Simulation summary

1. orthorhombic MgCdZn₂O₄ (Cmmm): DD-r²SCANH calculated largest energy gap near the Fermi level 3.423 eV, calculated E_gap (HOMO-LUMO) 3.423 eV
2. orthorhombic AgCu₃ (Imma): r²SCAN atomic volume 13 Å^3/atom
3. tetragonal Sr₂Pd₃AuGa₄ (P4̄m2), Ga-site Al (site 1 of 3), 1 in every 16 substituted: r²SCAN+SOC (remark: doubtful: it includes the strain energy of another functional's geometry) substitution energy E_sub -0.1 eV
4. tetragonal Sr₅Cu₂O₈ (I4/mmm), Sr-site Ba (site 2 of 2), 1 in every 15 substituted: DD-RSH-CAM+SOC calculated largest energy gap near the Fermi level 3.790 eV, calculated E_gap (HOMO-LUMO) 3.790 eV
5. trigonal Ag₂TiF₆ (P3̄1m), Ag-site Mn, 1 in every 6 substituted: r²SCAN length of lattice vector a 5.490 Å, unit cell dimension c 4.617 Å, avg. dopant–NN distance (6 neighbors) 2.133 Å, relative variation of the volume per atom -7.082 %
6. trigonal TiMo₃Se₂Te₆ (P3m1), Te-site P (site 1 of 6), 1 in every 18 substituted: PET-OMat-S (machine-learned potential) (remark: doubtful: it includes the strain energy of another functional's geometry) substitution energy E_sub 0.4 eV
7. monoclinic Zr₃Nb₂CN₄ (Cm), Nb-site Hf (next to 3 C and 3 N), 1 in every 6 substituted: LDA (remark: doubtful: it includes the strain energy of another functional's geometry) substitution energy E_sub -1.2 eV
8. Nb2CSi (P63/mmc), (11-20) surface, 6.4 Å film: r²SCAN surface energy γ 2.5 J/m²
9. monoclinic Na₂MoCl₅F (Cm): r²SCAN max. atomic spin moment ms 1.697 Bohr magnetons
10. orthorhombic Sr₂Au₃Sn₄Ge (C222), Au-site Ag (5-fold site), 1 in every 9 substituted: r²SCAN length of lattice vector a 6.696 Å, b-axis lattice constant 6.709 Å, unit cell dimension c 11.35 Å, avg. dopant–NN distance (5 neighbors) 2.805 Å, relative variation of the volume per atom 0.181 %
11. tetragonal AlTiTaO₆(100) (P4₂nm), 6.9-Å-thick slab: HSE06 mean nearest-neighbour distance 1.851 Å, film thickness (nucleus to nucleus) 6.617 Å, closest atom–atom distance 1.736 Å
12. monoclinic Y₂OsNiSi₂Ge₂ (Pm): GGA-PBEsol electronic DOS in a window of about ±0.4 eV centered on the Fermi energy 0.489 states/eV per atom, mixing energy relative to Y₂OsNiGe₄ and Y₂OsNiSi₄ in the Amm2 structure 2.429 meV/atom
13. triclinic HFeO₂ (P1), neutral O self-interstitial, supercell of 32 atoms: optB88-vdW total magnetic moment per cell 0.000 Bohr magnetons, max. atomic spin moment ms 3.654 Bohr magnetons
14. monoclinic Ag₃O₄ (P2₁/c): GGA-PBEsol electronic DOS in a window of about ±0.4 eV centered on the Fermi energy 0.433 states/eV per atom
15. orthorhombic Pb₅Sn₃Te₈ (Cmmm), Pb-site Ge (site 3 of 3), 1 in every 10 substituted: r²SCAN (remark: doubtful: the cells may differ in a second way, such as a distortion that only some of them made, so their differences needn't come from the stated change) substitution energy E_sub 1.1 eV
16. monoclinic BaSrSn₃O₈ (Cm): AM05 (remark: doubtful: it includes the strain energy of another functional's geometry) formation energy -2.1 eV atom⁻¹
17. LiSnAs (R-3m), neutral Sn-on-As antisite, 24-atom cell: WC calculated E_gap (HOMO-LUMO) 0.000 eV
18. monoclinic La₂WO₆ (P2₁/c), O-site Cl (site 2 of 3), with 8.33% chlorine: HSE06 calculated largest energy gap near the Fermi level 3.167 eV, calculated E_gap (HOMO-LUMO) 1.647 eV, total magnetic moment per cell 1 Bohr magnetons
19. rhombohedral VO(112̄0) (R3̄m), 6.6-Å-thick slab: HSE06 magnetic moment 1.5 μ_B/atom
20. pyrite-type GeN₂: HSE06 calculated largest energy gap near the Fermi level 3.875 eV, calculated E_gap (HOMO-LUMO) 3.875 eV
21. 1T-NbS₂ (P3̄m1), S-site Br, 1 in every 18 substituted: HISS electronic DOS in a window of about ±0.4 eV centered on the Fermi energy 0.295 states/eV per atom
22. rhombohedral Sr₂SbBr (R3̄m): LDA calculated largest energy gap near the Fermi level 0.763 eV, calculated E_gap (HOMO-LUMO) 0.763 eV
23. monoclinic CuGeO₃(010) (P2₁/c), 6.8-Å-thick slab: r²SCAN+D3(BJ) ionization energy 7.0 eV
24. CoAl5 (P-3m1): GGA-PBEsol length of lattice vector a 2.802 Å, unit cell dimension c 13.00 Å, theoretical density 3.642 g/cc, mean nearest-neighbour distance 2.615 Å, closest atom–atom distance 2.428 Å